Simulation summary

the reaction AlH2(hfac)* → AlH(hfac)* + H* on Ru(0001) (hfac: hexafluoroacetylacetonate) was studied in rev-vdW-DF2 (remark: this method missed its lab check), where its forward activation barrier from the adsorbed reactant equals 0.00 eV and its apparent activation energy relative to the gas-phase reactant equals -3.79 eV. Within r²SCAN+rVV10//rev-vdW-DF2, the CuAl₂(001) surface reaction Al(CH₃)₂ClI* → Al(CH₃)₂Cl* + I* (θ phase, Al-terminated slab, 8.2 at./nm² of preadsorbed Cl) (simulation cell of 1.46 nm² in the surface plane) (remark: the same calculation in rev-vdW-DF2 missed its lab check on clean surfaces' barriers; the surface itself rearranges; the layer rearranges into a higher form than its reference, and a lower one may exist; only an estimate, as no saddle converged) is found to have a forward activation barrier from the adsorbed reactant of 0.35 eV and a reverse activation energy relative to the separately adsorbed products of 0.21 eV. Within r²SCAN+rVV10//rev-vdW-DF2, the decomposition of SiF₃CH₃* to CH₃* + SiF₃* on the Si-terminated (101̄1) facet of hexagonal-phase MoSi₂ (remark: the same calculation in rev-vdW-DF2 missed its lab check) is found to have a forward activation barrier from the adsorbed reactant of 2.04 eV and an apparent activation energy relative to the gas-phase reactant of 1.69 eV. the reaction Mo(PhEt)* → Mo(cyclo[C(CHCH3)CHCHCHCHCH])* + H* on Mo(321) (PhEt: ethylbenzene) was studied in optB88-vdW//rev-vdW-DF2 (remark: the same calculation in rev-vdW-DF2 missed its lab check; the barrier may be too low, as DFT didn't follow the whole path), where its forward activation barrier from the adsorbed reactant equals 0.27 eV. Within rev-vdW-DF2, the reaction Rh(CH2CHCHCH2)(Cp)* → Rh(cyclo[CCHCHCHCH])(CH2CHCHCH2)* + H* on Rh(211) (remark: this method missed its lab check) is found to have a forward activation barrier from the adsorbed reactant of 0.51 eV and an apparent activation energy relative to the gas-phase reactant of -3.33 eV. Within RPBE//rev-vdW-DF2, the reaction CH3CCHC(CH2)O* → CH3CCHCCH2* + O* on Sc/Si-terminated ScSi(010) (axes c < a < b) is found to have a forward activation barrier from the adsorbed reactant of 1.14 eV. the reaction TiCpCl2* → TiCpCl* + Cl* on Al-terminated γ-TiAl(110) was studied in optB88-vdW//rev-vdW-DF2 (remark: the same calculation in rev-vdW-DF2 missed its lab check), where its forward activation barrier from the adsorbed reactant equals 0.31 eV. the reaction SiHF₃* → SiF₃* + H* on Ru/Si-terminated CsCl-type RuSi(110) was studied in optB88-vdW//rev-vdW-DF2 (remark: the same calculation in rev-vdW-DF2 missed its lab check; a pose with a barely broken bond is lower; the path may rise further; it probably has a faster way to split; only an estimate, as no saddle converged), where its forward activation barrier from the adsorbed reactant equals 0.04 eV. Within r²SCAN+rVV10//rev-vdW-DF2, SiF₃I* -> SiF₃* + I* on δ-Ni₂Si(100) with Ni termination, in the b < a < c setting (remark: the same calculation in rev-vdW-DF2 missed its lab check; DFT didn't follow the whole path) is found to have a forward activation barrier from the adsorbed reactant of 0.26 eV and an apparent activation energy relative to the gas-phase reactant of -0.70 eV. the dissociation of adsorbed TiNCl₂ into adsorbed TiNCl and Cl on the N/Ti-terminated TiN(100) surface was studied in r²SCAN+rVV10//rev-vdW-DF2 (remark: the same calculation in rev-vdW-DF2 missed its lab check), where its forward activation barrier from the adsorbed reactant equals 1.57 eV. Within r²SCAN+rVV10//rev-vdW-DF2, the reaction Ir(cyclo[CH2CHCHCHCHCH])(MeCp)* → Ir(MeCp)* + cyclo[CH2CHCHCHCHCH]* on Ir(111) (remark: the same calculation in rev-vdW-DF2 missed its lab check; the barrier may be far too high, as the path may not begin at the reactant's lowest pose) is found to have a forward activation barrier from the adsorbed reactant of 0.73 eV. the dissociation of adsorbed CH₃N(CH)CH₃ into adsorbed CH₃N(C)CH₃ and H on the Al/Ni-terminated NiAl(110) surface was studied in r²SCAN+rVV10//rev-vdW-DF2 (remark: the same calculation in rev-vdW-DF2 missed its lab check), where its forward activation barrier from the adsorbed reactant equals 0.73 eV. Within optB88-vdW//rev-vdW-DF2, the cleavage of adsorbed SiH₂OC(CF₃)(CHC(CF₃)(O)) into surface-bound hexafluoroacetylacetonate and SiH₂ on the (111) face of copper (hfac: hexafluoroacetylacetonate) (remark: the same calculation in rev-vdW-DF2 missed its lab check; the top lies below the separated reactants or products) is found to have a forward activation barrier from the adsorbed reactant of 0.63 eV. Within optB88-vdW//rev-vdW-DF2, Cl atom transfer from adsorbed SiCl₃I to the Si-terminated (112) surface of tetragonal WSi₂, leaving SiCl₂I* (remark: the same calculation in rev-vdW-DF2 missed its lab check) is found to have a forward activation barrier from the adsorbed reactant of 0.52 eV and an apparent activation energy relative to the gas-phase reactant of -0.11 eV. PO* → O* + P* on Co/Si-terminated CoSi(100) was studied in rev-vdW-DF2 (remark: this method missed its lab check), where its forward activation barrier from the adsorbed reactant equals 0.23 eV. the surface reaction CH₃N(CH)NH_ads → CH₃N(CH)N_ads + H_ads on single-crystal Pt(111) was studied in rev-vdW-DF2 (remark: this method missed its lab check), where its forward activation barrier from the adsorbed reactant equals 0.89 eV. the elementary step SiCl₃OH* + * → SiCl₂OH* + Cl* on Mo₃Si(110) with Si termination was studied in r²SCAN+rVV10//rev-vdW-DF2 (remark: the same calculation in rev-vdW-DF2 missed its lab check; DFT didn't follow the whole path), where its forward activation barrier from the adsorbed reactant equals 0.28 eV and its apparent activation energy relative to the gas-phase reactant equals -0.38 eV. Within r²SCAN+rVV10//rev-vdW-DF2, the reaction Rh(acac)(CO)2* → Rh(acac)(CO)* + CO* on Al/Rh-terminated RhAl(110) (acac: acetylacetonate) (remark: the same calculation in rev-vdW-DF2 missed its lab check) is found to have a forward activation barrier from the adsorbed reactant of 0.55 eV and an apparent activation energy relative to the gas-phase reactant of -2.66 eV. H atom transfer from adsorbed CH₂CHCHC to the Si-terminated C54-TiSi₂(111) surface, leaving CHCHCHC* was studied in RPBE//rev-vdW-DF2 (remark: the surface itself rearranges), where its forward activation barrier from the adsorbed reactant equals 0.99 eV. Within RPBE//rev-vdW-DF2, CH₂C(C)CH₂* → CH₂CC* + CH₂* on the Mo/N-terminated β-Mo₂N(001) surface (remark: the program warned about an electronic state) is found to have a forward activation barrier from the adsorbed reactant of 1.70 eV. Within rev-vdW-DF2, the reaction Pt(CH₃)₂(CO)* → Pt(CH₃)₂* + CO* on Si-terminated PtSi(011) (axes b < a < c) (remark: this method missed its lab check) is found to have a forward activation barrier from the adsorbed reactant of 0.36 eV. the reaction Ir(CH₂CHCH₂)₂* → Ir(CH₂CHCH₂)* + CH₂CHCH₂* on Si-terminated IrSi(011) (axes b < a < c) was studied in RPBE//rev-vdW-DF2 (remark: the barrier may be too low, as DFT didn't follow the whole path), where its forward activation barrier from the adsorbed reactant equals 0.26 eV.